Formula & Symmetry & Method & Result \\
\hline
Mg₄KAsP₂ & P4/mmm & r2SCAN & electron effective mass for density of states calculations 0.43 m0; 300 K effective density of conduction-band states N_C 7.1e+18 cm⁻³; energy difference between the first and second conduction bands 1.31 eV; effective mass (holes) 0.91 m0; density of states effective mass of holes 2.7 m0; effective DOS N_v (T = 300 K) 1.1e+20 cm⁻³ \\
V₄Nb₂C₃S₃ & C2/c & r2SCAN & cell volume per atom 12.3 A^3/atom \\
C₁₅H₁₆O₂S & P1̄ & r²SCAN + spin-orbit coupling & r2SCAN+SOC band gap 2.16 eV \\
AuAg₅ & P4/mmm & r2SCAN & imaginary part of the dielectric constant due to interband transitions at 0.5 eV 33; imaginary part of the dielectric constant due to interband transitions at 0.75 eV 7.4; imaginary part of the dielectric constant due to interband transitions at 1 eV 3.2; imaginary part of the dielectric constant due to interband transitions at 1.25 eV 1.6; imaginary part of the dielectric constant due to interband transitions at 1.5 eV 0.93; imaginary part of the dielectric constant due to interband transitions at 2 eV 0.40 \\
LaRhPN & P4/nmm & r2SCAN & average interband ε₂ between 800 and 2500 nm 14 \\
gamma-BeNa₂F₄ & - & r2SCAN & elastic constant C11 54.2 GPa; elastic constant C12 29.6 GPa; elastic constant C13 31.1 GPa; elastic constant C22 70.0 GPa; elastic constant C23 32.0 GPa; elastic constant C33 82.8 GPa \\
PtIrLa & Imma & r2SCAN & electronic DOS at the Fermi energy 0.63 per eV per atom \\
Cr₄MgCu₂S₈ & R3̄m & r2SCAN & ΔH_f -0.98 eV atom⁻¹ \\
Cr₂Gd₂C₃ & C2/m & r2SCAN & 5d orbital population per Gd atom (occupied states) 2.0; 4f orbital population per Gd atom (occupied states) 7.0; Gd 4f-band center vs. E_F (occupied states) -4.92 eV; 3d orbital population per Cr atom (occupied states) 5.0; Cr 3d-band center vs. E_F (occupied states) -2.73 eV; 2p orbital population per C atom (occupied states) 3.2 \\
C₂₀H₂₂Cl₂N₂O₆PdS₂ & P1̄ & r²SCAN+rVV10 & nearest-neighbour Pd–Cl distance 2.32 Å \\
TiLuSi & P4/nmm & r2SCAN & real part of the dielectric function at 633 nm 12; Im(ε) at 633 nm 17 \\
Al₃ZnSc₃Ge₂ & P6̄2m & r2SCAN & nearest-neighbour Zn–Al distance 2.58 Å; nearest-neighbour Al–Ge distance 2.62 Å; nearest-neighbour Sc–Zn distance 2.72 Å \\
Nb₃Sr₂LiO₁₀ & C2 & r2SCAN & b-axis electron effective mass 0.32 m0; electron effective mass along [100] 0.33 m0 \\
SnAu₄Ca & F4̄3m & r2SCAN & rigidity modulus 28.2 GPa; tensile modulus 77.4 GPa; Poisson coefficient 0.37; ρ 12.7 g/cm^3; incompressibility K 101 GPa; universal anisotropy index A^U 0.51 \\
Sr3PtAu & Cmmm & r2SCAN & L* (CIELAB colour) 78; CIELAB a* (+ red, − green) -6; b* (CIELAB color) 29; CIELAB chroma C* 30 \\
CoLi₆OF₆ & C2/m & r²SCAN+U shifted to the HSE06 gap & E_onset (direct absorption, α = 1/μm) 4.15 eV; theoretical absorption threshold measured from the band-gap energy 0.23 eV; E_onset (direct absorption, α = 10/μm) 5.56 eV; α at 589 nm (direct transitions only) 0.00 per μm; ideal solar cell efficiency for a 0.5 μm thick absorber with direct absorption only 0.0 % \\
BiPt₇Sb₂ & I4/mmm & r2SCAN & Pt 5d contribution to N(E_F) in states per eV per Pt atom 0.21; Bi 6s contribution to N(E_F) in states per eV per Bi atom 0.052; Bi 6p contribution to N(E_F) in states per eV per Bi atom 0.25; Sb 5s contribution to N(E_F) in states per eV per Sb atom 0.098; Sb 5p contribution to N(E_F) in states per eV per Sb atom 0.13 \\
Ga2Sn & Fd-3m & r2SCAN & 4s orbital population per Ga atom (occupied states) 1.3; Ga 4s-band center vs. E_F (occupied states) -5.26 eV; 4p orbital population per Ga atom (occupied states) 1.8; Ga 4p-band center vs. E_F (occupied states) -4.57 eV; 5s orbital population per Sn atom (occupied states) 1.7; Sn 5s-band center vs. E_F (occupied states) -6.08 eV \\
LaB₅O₉ & P2₁/c & r2SCAN & energy difference between the first and second conduction bands 0.00 eV; effective mass (holes) 8.2 m0; density of states effective mass of holes 11 m0; effective DOS N_v (T = 300 K) 8.9e+20 cm⁻³; E(VB) − E(VB−1) 0.00 eV \\
PdNi₉Co₂ & P4/mmm & r2SCAN & nearest-neighbour Co–Ni distance 2.43 Å; d_NN(Ni–Ni) 2.44 Å; nearest-neighbour Ni–Pd distance 2.52 Å \\
TiNb2Si2 & P4/mbm & r2SCAN & free-carrier plasma energy without interband screening 2.48 eV; minimum Drude plasma frequency over polarization directions 2.24 eV; lowest plasmon frequency 19.71 eV; plasmonic figure of merit −ε′/ε″ at 633 nm 0.03; α_s (opaque sample) 44 %; luminous transmittance T_lum for a 10 nm thin film 25 % \\
Sn₄Li₅Na₂ & R3̄m & r2SCAN & electronic DOS at the Fermi energy 0.20 per eV per atom \\
ThLiCsO₃ & Cmcm & r2SCAN & cell volume per atom 18.6 A^3/atom \\
CdSb₂ & I4₁22 & r²SCAN+rVV10 & K/μ 2.29; compressional wave velocity 3.02 km/s; shear-wave speed c_s 1.59 km/s; mean sound speed 1.77 km/s; Debye temperature T_D 167 K; κ_min 0.35 W/(m·K) \\